Simulation summary

Within r²SCAN, the Ag<sub>i</sub><sup>0</sup> defect in MgY<sub>2</sub>Ag in No. 225 (32-atom host supercell) is found to have a near-Fermi-level density of states (DOS, window half-width ≈ 0.4 eV) of 0.855 states/eV per atom.

The Vac<sub>Ag</sub><sup>0</sup> defect (site 3 of 3) in Au<sub>4</sub>Ag<sub>3</sub>Bi in No. 51 (32-atom host supercell) was studied in AM05 (remark: doubtful), where its near-Fermi-level density of states (DOS, window half-width ≈ 0.4 eV) equals 0.279 states/eV per atom.

Ba2FeBiO6 in I4/mmm was studied in r²SCAN+rVV10 (remark: not the ground state), where its near-Fermi-level density of states (DOS, window half-width ≈ 0.4 eV) equals 0.101 states/eV per atom, its spin polarisation near the Fermi level equals 44.57 % and its highest spin moment of any atom equals 2.845 μB.

Within PBEsol, La2PdAu3Ge4 in P4mm is found to have a near-Fermi-level density of states (DOS, window half-width ≈ 0.4 eV) of 0.386 states/eV per atom.

The Nb<sub>Mo</sub> defect (next to 4 Mo, 2 Ta and 2 W) in Ta<sub>2</sub>W<sub>3</sub>Mo<sub>3</sub> in No. 25 (site fraction 1/12) was studied in WC, where its near-Fermi-level density of states (DOS, window half-width ≈ 0.4 eV) equals 0.485 states/eV per atom.

The Si<sub>C</sub><sup>0</sup> defect (site 3 of 3) in Mo<sub>4</sub>C<sub>3</sub>Si in No. 25 (32-atom host supercell) was studied in PBEsol, where its near-Fermi-level density of states (DOS, window half-width ≈ 0.4 eV) equals 0.372 states/eV per atom.

The Al<sub>Cr</sub><sup>0</sup> defect (site 1 of 4) in Zr<sub>3</sub>Cr<sub>8</sub>Al in No. 156 (36-atom host supercell) was studied in r²SCAN, where its near-Fermi-level density of states (DOS, window half-width ≈ 0.4 eV) equals 0.967 states/eV per atom.

Within HSE06, a neutral Si-on-Ni antisite (next to 3 Ge and 3 Ni) in Sr2Ni4GeSi in P-3m1 (32-atom cell) is found to have a near-Fermi-level density of states (DOS, window half-width ≈ 0.4 eV) of 0.413 states/eV per atom.

In4Sn4Bi3Sb in P3m1 was studied in HSE06, where its near-Fermi-level density of states (DOS, window half-width ≈ 0.4 eV) equals 0.365 states/eV per atom.

Within PBEsol, a neutral Pd vacancy in CaPd2Ga3 in P6/mmm (36-atom cell) is found to have a near-Fermi-level density of states (DOS, window half-width ≈ 0.4 eV) of 0.439 states/eV per atom.

Within r²SCAN+D3(BJ), the P<sub>S</sub> defect (site 3 of 7) in TaMo<sub>3</sub>S<sub>7</sub>Se in No. 156 (site fraction 1/28) is found to have a near-Fermi-level density of states (DOS, window half-width ≈ 0.4 eV) of 0.176 states/eV per atom.

Within PBEsol, the Vac<sub>Si</sub><sup>0</sup> defect (6-fold site) in Sc<sub>3</sub>Si<sub>5</sub> in No. 1 (32-atom host supercell) is found to have a near-Fermi-level density of states (DOS, window half-width ≈ 0.4 eV) of 0.371 states/eV per atom.

Within HSE06, the Ni<sub>Mn</sub> defect in Ti<sub>3</sub>MnFe<sub>2</sub> in No. 123 (site fraction 1/4) is found to have a near-Fermi-level density of states (DOS, window half-width ≈ 0.4 eV) of 0.191 states/eV per atom, a spin polarisation near the Fermi level of 15.53 %, a total spin magnetic moment of the cell of 0.272 μB and a highest spin moment of any atom of 0.652 μB.

Within optB88-vdW, the Al<sub>Nb</sub> defect (7-fold site) in Nb<sub>5</sub>Te<sub>4</sub> in No. 87 (x_Al = 20%) is found to have a near-Fermi-level density of states (DOS, window half-width ≈ 0.4 eV) of 0.552 states/eV per atom.

The Pb<sub>Al</sub> defect (3-fold site) in IrAl<sub>3</sub> in No. 194 (x_Pb = 4.17%) was studied in PBEsol, where its near-Fermi-level density of states (DOS, window half-width ≈ 0.4 eV) equals 0.225 states/eV per atom.

Within r²SCAN, a neutral Sc vacancy in Sc3PdGa5 in P31m (27-atom cell) is found to have a near-Fermi-level density of states (DOS, window half-width ≈ 0.4 eV) of 0.335 states/eV per atom.

In substituting for Al in Ag2ZnAlTe4 in I-4 (1 in 4) was studied in HSE06, where its near-Fermi-level density of states (DOS, window half-width ≈ 0.4 eV) equals 0.472 states/eV per atom.

Y3NiAl3Ge2 in P31m was studied in r²SCAN+SOC, where its near-Fermi-level density of states (DOS, window half-width ≈ 0.4 eV) equals 0.430 states/eV per atom.

A neutral Au vacancy in Mn2AuC in P63/mmc (32-atom cell) was studied in HSE06, where its near-Fermi-level density of states (DOS, window half-width ≈ 0.4 eV) equals 0.349 states/eV per atom, its spin polarisation near the Fermi level equals -21.86 %, its total spin magnetic moment of the cell equals 50.53 μB and its highest spin moment of any atom equals 3.306 μB.

The B<sub>C</sub> defect in Nb<sub>2</sub>CN in No. 194 (site fraction 1/8) was studied in r²SCAN+SOC, where its near-Fermi-level density of states (DOS, window half-width ≈ 0.4 eV) equals 0.366 states/eV per atom.

The Va<sub>W</sub><sup>0</sup> defect (site 2 of 3) in VW<sub>3</sub>N<sub>4</sub> in No. 25 (32-atom host supercell) was studied in r²SCAN, where its near-Fermi-level density of states (DOS, window half-width ≈ 0.4 eV) equals 0.390 states/eV per atom.

BaLaBi in No. 139 was studied in r²SCAN, where its near-Fermi-level density of states (DOS, window half-width ≈ 0.4 eV) equals 1.074 states/eV per atom.

Within HSE06, alpha-Pt<sub>2</sub>Si is found to have a near-Fermi-level density of states (DOS, window half-width ≈ 0.4 eV) of 0.208 states/eV per atom.

Ti5Sn3 in P63/mcm was studied in r²SCAN, where its near-Fermi-level density of states (DOS, window half-width ≈ 0.4 eV) equals 0.837 states/eV per atom.